Na2O3Ti [C2/c]
functional: DFT-r2SCAN
remark: without LO-TO splitting
ω_max(Γ): 798 cm⁻¹

TaPt [Pmma]
functional: HISS
remark: without LO-TO splitting
ω_max(Γ): 184 cm⁻¹